DFT results

crystal  system  theory  remark  result
gas-phase reaction Ir(EtCp)(CO)2 + H2 → IrH(CO)2 + EtCpH  -  ωB97M(2)//PBE0-D3(BJ)  not checked against measurements  298 K reaction enthalpy 239.7 kJ/mol
the gas-phase reaction Sr(OMe)2 → SrH(OMe) + HCHO  -  CCSD(T)//PBE0-D3(BJ)  not checked against measurements  298 K reaction enthalpy 245.8 kJ/mol
NbI5 + HCl → NbClI4 + HI (gas-phase protonolysis)  -  PW6B95-D3(BJ)//ωB97X-D3(BJ)  the same calculation in ωB97M-V missed its lab check on transition metals' reaction enthalpies  ΔH_r(T = 298 K) -3.3 kJ/mol
the gas-phase protolysis Rh(acac)3 + HCl → Rh(acac)2Cl + Hacac  Hacac: acetylacetone (enol), acac: acetylacetonate  PBE0-D3(BJ)//ωB97X-D3(BJ)  the same calculation in ωB97M-V missed its lab check on transition metals' reaction enthalpies  ΔH_r(T = 298 K) 70.3 kJ/mol
gas-phase reaction RhH(CO)4 → RhH(CO)3 + CO  -  rev-vdW-DF2//PBE0-D3(BJ)  not checked against measurements  ΔH_r(T = 298 K) 90.6 kJ/mol
gas-phase reaction Al(CH3CH(CH2)CH3)2(N(CH3)2) → AlH(CH3CH(CH2)CH3)(N(CH3)2) + CH3C(CH2)CH3  -  rev-vdW-DF2//PBE0-D3(BJ)  the same calculation in ωB97M-V missed its lab check  ΔH_r(T = 298 K) 91.1 kJ/mol
Ga(C2H5)3 + HI → Ga(C2H5)2I + C2H6 (gas-phase protonolysis)  -  PW6B95-D3(BJ)//ωB97X-D3(BJ)  -  ΔH_r(T = 298 K) -178.0 kJ/mol
gas-phase reaction CoCp2 + Si(OH)4 → Co(OSi(OH)3)Cp + CpH  second reactant: a molecular model of a silanol, in a model with no Si-H; surface modeled: silica  ωB97M-V//ωB97X-D3(BJ)  not checked against measurements  ΔH_r(T = 298 K) 59.1 kJ/mol; molar Gibbs energy change on reaction at 100 °C and a pressure of 1 bar 43.3 kJ/mol; molar Gibbs energy change on reaction at 200 °C and a pressure of 1 bar 40.2 kJ/mol; molar Gibbs energy change on reaction at 300 °C and a pressure of 1 bar 37.3 kJ/mol; molar Gibbs energy change on reaction at 400 °C and a pressure of 1 bar 34.6 kJ/mol
gas-phase reaction CH3C(CH2)NC(CH3)NCCH2 → CH3C(NH)NCCH2 + CH2CCH2  -  r2SCAN-D4//PBE0-D3(BJ)  not checked against measurements  ΔH_r(T = 298 K) 140.7 kJ/mol
gas-phase reaction CH2CCO → CH2C + CO  -  ωB97M-V//PBE0-D3(BJ)  not checked against measurements  ΔH_r(T = 298 K) 160.9 kJ/mol
the gas-phase reaction Rh(CH2CHCH2)3 → RhH(CH2CHCH2)2 + CH2CCH2  -  rev-vdW-DF2//PBE0-D3(BJ)  not checked against measurements  ΔH_r(T = 298 K) 176.2 kJ/mol
gas-phase reaction TeH(NHtBu) → TeH(NH2) + Me2C=CH2  -  r2SCAN-D4//PBE0-D3(BJ)  not checked against measurements  298 K reaction enthalpy 70.1 kJ/mol
gas-phase reaction RhCp(CO)2 + NH3 → Rh(NH2)(CO)2 + CpH  -  CCSD(T)//PBE0-D3(BJ)  not checked against measurements  298 K reaction enthalpy 189.2 kJ/mol
gas-phase reaction Co2(CO)8 → Co2(CO)7 + CO  -  rev-vdW-DF2//PBE0-D3(BJ)  not checked against measurements; a ground state's spin is unsure  ΔH_r(T = 298 K) 167.2 kJ/mol
gas-phase protolysis Ir(EtCp)(cod) + CH3OH → Ir(CH3O)(cod) + EtCpH  EtCpH: 1-ethylcyclopentadiene, cod: 1,5-cyclooctadiene  r2SCAN-D4//ωB97X-D3(BJ)  the same calculation in ωB97M-V missed its lab check on transition metals' reaction enthalpies  ΔH_r(T = 298 K) 168.7 kJ/mol
the gas-phase reaction MoOCl3 → MoCl3 + O  -  CCSD(T)//PBE0-D3(BJ)  not checked against measurements  ΔH_r(T = 298 K) 586.4 kJ/mol
the gas-phase ligand exchange SiHCl3 + SiH2Cl2 → SiCl4 + SiH3Cl  -  PBE0-D3(BJ)//ωB97X-D3(BJ)  not checked against measurements  ΔH_r(T = 298 K) 7.1 kJ/mol
gas-phase reaction Zn(hfac)2 + H2O → Zn(OH)(hfac) + Hhfac  hfac: hexafluoroacetylacetonato  ωB97M(2)//PBE0-D3(BJ)  not checked against measurements  298 K reaction enthalpy 112.0 kJ/mol
gas-phase formation of SnHCl and BH2Cl from SnCl2 and BH3 via ligand exchange  -  PW6B95-D3(BJ)//ωB97X-D3(BJ)  not checked against measurements  ΔH_r(T = 298 K) 50.7 kJ/mol
gas-phase reaction SiMe(OMe)3 + H2O → Si(OH)(OMe)3 + CH4  -  r2SCAN-D4//PBE0-D3(BJ)  -  298 K reaction enthalpy -114.2 kJ/mol
the gas-phase reaction Nb(N(CH3)2)5 → Nb(CH3NCH2)(N(CH3)2)3 + HN(CH3)2  -  r2SCAN+rVV10//PBE0-D3(BJ)  not checked against measurements  ΔH_r(T = 298 K) 86.2 kJ/mol
the gas-phase reaction W(OiPr)5 → WH(OiPr)4 + Me2CO  -  ωB97M-V//PBE0-D3(BJ)  not checked against measurements  298 K reaction enthalpy 162.2 kJ/mol; G(products) − G(reactants) at 298 K and 1 bar 104 kJ/mol; G(products) − G(reactants) at 500 K and 1 bar 64 kJ/mol; G(products) − G(reactants) at 700 K and 1 bar 24 kJ/mol
gas-phase reaction SnMe3(NHMe) → SnHMe3 + HN=CH2  -  ωB97M(2)//PBE0-D3(BJ)  not checked against measurements  298 K reaction enthalpy 104.7 kJ/mol
the gas-phase oxidative addition Ir(C2H4)Cp + H2O → IrH(C2H4)Cp(OH)  -  PBE0-D3(BJ)//ωB97X-D3(BJ)  the same calculation in ωB97M-V missed its lab check on transition metals' reaction enthalpies  ΔH_r(T = 298 K) -76.9 kJ/mol